DFT results

crystal, space group, method, enthalpy of formation [eV/atom]
orthorhombic LiO₄VY, Pnma, r2SCAN+U, -3.0